DFT results

Calculations on the perovskite phase of PbZrO₃ (fully optimized at 0 GPa, space group R3c, pseudocubic axes chosen so that a ≤ b ≤ c) with DFT (PBEsol) (remark: not checked against measurements; the cell is polar, so this may be a frozen ferroelectric's response) yield a polarization estimated from nominal ionic charges of 41.8 μC cm⁻².